DFT results

| compound | case | functional | remark | E_ads of the molecule (negative = bound) [eV] |
|---|---|---|---|---|
| pristine Cu(111) | H2O adsorbed on a full inhibitor layer of pivalic acid (bound by tBuCOOH → C5H9O2* + ½ H2; 3.4 per nm²), 1.48 nm² periodic slab model | RPBE//r²SCAN+rVV10 | r2SCAN+rVV10 missed its lab check on layers' densities and losses | -0.21 |
| pristine Mo(110) | p-toluidine adsorbed, 1.12 nm² periodic slab model | optB88-vdW//r²SCAN+rVV10 | not checked against measurements | -3.02 |
| pristine W(110) | tetrakis(dimethylamido)hafnium adsorbed on a full inhibitor layer of ethanol (bound by EtOH → C2H5O* + ½ H2; 6.7 per nm²), less one molecule per cell,, 1.48 nm² periodic slab model | rev-vdW-DF2//r²SCAN+rVV10 | not checked against measurements; its electronic state is in doubt; the reference layer relaxed to a lower form | -0.57 |
| bare WC(0001), ending in W | MoOCl4 adsorbed, 0.88 nm² periodic slab model | RPBE//r²SCAN+rVV10 | not checked against measurements | -1.51 |
| SiOCH model surface of methylated a-SiO2 (2.8 Si-CH3/nm², 1.4 OH/nm²) | bis(2,4-dimethylpentadienyl)ruthenium adsorbed on a full inhibitor layer of (dimethylamino)trimethylsilane (bound by SiMe3(NMe2) + H* → SiC3H9* + C2H7N; 0.7 per nm²), 1.45 nm² periodic slab model | r²SCAN+rVV10 | not checked against measurements; one patch of a glass that a learned potential made; the slab may have a lower form | -0.66 |
| bare Ru(0001) | tetrakis(dimethylamido)hafnium adsorbed on a full inhibitor layer of butylphosphonic acid (bound by BuPO3H2 → PC4H10O3* + ½ H2; 5.7 per nm²), 1.57 nm² cell | r²SCAN+rVV10 | not checked against measurements; the reference layer relaxed to a lower form | -0.67 |
| amorphous Si3N4 with surface densities of 4.3 NH2 and 4.3 NH per nm² | 1,2,4-triazole adsorbed, 1.16 nm² periodic slab model | optB88-vdW//r²SCAN+rVV10 | not checked against measurements; one patch of a glass that a learned potential made; the slab has a lower form | -1.14 |
| amorphous Al2O3 surface bearing 7.2 OH groups per nm² | MoCl5 adsorbed on a full inhibitor layer of benzenethiol (bound by PhSH + OH* → C6H5S* + H2O; 2.7 per nm²), 1.11 nm² periodic slab model | r²SCAN+rVV10 | not checked against measurements; one patch of a glass that a learned potential made; the slab has a lower form | -1.68 |
| Si(100)-2×1:H, with a single H on every dimer atom | (cyclopentadienyl)tris(dimethylamido)hafnium adsorbed, 1.18 nm² periodic slab model | HSE06-D3(BJ)//r²SCAN+rVV10 | not checked against measurements | -0.81 |
| hydroxylated m-ZrO2(-111) surface (4.5 bridging OH/nm²) | MoO2Cl2 adsorbed on a full inhibitor layer of ethanol (bound by EtOH + OH* → C2H5O* + H2O; 4.5 per nm²), less one molecule per cell,, 1.33 nm² periodic slab model | r²SCAN+rVV10 | not checked against measurements; includes a rearrangement of the surface | -2.21 |
| clean C54-TiSi2(001) surface | tetrakis(dimethylamido)hafnium adsorbed on a full inhibitor layer of (dimethylamino)trimethylsilane (bound by SiMe3(NMe2) → SiC3H9* + C2H6N*; 1.3 per nm²), less one molecule per cell,, 1.57 nm² periodic slab model | rev-vdW-DF2//r²SCAN+rVV10 | not checked against measurements; the inhibitors move aside, over an unknown barrier; the slab has a lower form | -2.67 |
| TiN (100), bare | MoO2Cl2 adsorbed on a full inhibitor layer of HCOOH (bound by HCOOH → CHO2* + ½ H2; 5.6 per nm²), 1.78 nm² periodic slab model | optB88-vdW//r²SCAN+rVV10 | not checked against measurements | -0.62 |